{"compound": "Al₃NiPtPdZr₃", "space_group": "P6̄, hexagonal", "method": "PBEsol", "bulk modulus K [GPa]": 155}
{"compound": "Au₂RhRu", "space_group": "I4̄m2, tetragonal", "method": "PBEsol", "remark": "without LO-TO splitting", "highest-frequency Γ mode without LO–TO splitting [cm⁻¹]": 202}
{"compound": "MgGeSe3", "space_group": "R-3", "method": "HSE06", "calculated bandgap energy [eV]": 0.56}
{"compound": "epsilon-InNi", "space_group": "P6/mmm, hexagonal", "method": "HSEsol", "wavenumber of the lowest-lying optical phonon at the Brillouin zone centre (negative if imaginary) [cm⁻¹]": 76.21}
{"compound": "MgCa₂O₃", "space_group": "Immm, orthorhombic", "method": "MACE-MPA-0 (machine-learned potential)", "ΔEf [eV atom⁻¹]": -2.92}
{"compound": "Ga₂Zn₂LaBa", "space_group": "P3̄m1, trigonal", "method": "PBEsol", "resistivity–mean free path product in the basal plane [10⁻¹⁶ Ω m²]": 20.94, "ρλ figure of merit for c-axis transport [10⁻¹⁶ Ω m²]": 71.84, "Poisson's ratio (Hill)": 0.246, "polycrystalline longitudinal elastic wave velocity vl [km/s]": 3.783, "aggregate shear-wave velocity VS [km/s]": 2.196, "elastic Debye temperature θD [K]": 249.1}
{"compound": "In₂Bi₂S₃O₃", "space_group": "P1, triclinic", "method": "rev-vdW-DF2", "remark": "doubtful: it includes the strain energy of another functional's geometry", "BiInO₃–BiInS₃ mixing energy (R3̄ endmembers as reference) [meV atom⁻¹]": 88.37}
{"compound": "SnZn₂Ba₂As", "space_group": "P6̄m2, hexagonal", "method": "PBEsol", "calculated bandgap energy [eV]": 0.00}
{"compound": "Y₄AsBiSb₂", "space_group": "Cmmm, orthorhombic", "method": "PET-MAD-S 1.6 (machine-learned potential)", "bulk modulus K [GPa]": 57}
{"compound": "Zn₂Sb₂O₇", "space_group": "C2/c, monoclinic", "method": "r2SCAN+D3(BJ)", "mean electronic dielectric constant ε∞": 3.607, "orientationally averaged refractive index in the long-wavelength limit": 1.899}
{"compound": "Cr₄MnCaSe₈", "space_group": "F4̄3m, cubic", "method": "r2SCAN", "remark": "without LO-TO splitting", "highest-frequency Γ mode without LO–TO splitting [cm⁻¹]": 285}
{"compound": "In₇PAs₆", "space_group": "R3m, rhombohedral", "method": "r2SCAN+D4", "remark": "doubtful: the gap is so narrow that the bands may be inverted", "orientationally averaged effective hole mass (harmonic average) [m_e]": 0.052}
{"compound": "Au₅Pd₃Pt₄", "space_group": "Cm, monoclinic", "method": "PBEsol", "remark": "doubtful", "PtPd₂–PtAu₂ mixing energy (P3̄m1 endmembers as reference) [meV atom⁻¹]": -24.59}
{"compound": "Pt₂LaSi", "space_group": "R3̄m, rhombohedral", "method": "r2SCAN", "V/N [Å³/atom]": 20.3}
{"compound": "ordered BCl₁.₅I₁.₅", "space_group": "P6̄, hexagonal", "system": "under 1 GPa", "method": "r2SCAN+D3(BJ)", "wavenumber of the lowest-lying optical phonon at the Brillouin zone centre (negative if imaginary) [cm⁻¹]": 39.48}
{"compound": "Mg2SiGeP3Bi", "space_group": "P1", "method": "HSE06", "remark": "doubtful: it includes the strain energy of another functional's geometry", "Mg₂Si₂P₃Bi–Mg₂Ge₂P₃Bi mixing energy (C2 endmembers as reference) [meV atom⁻¹]": -0.831}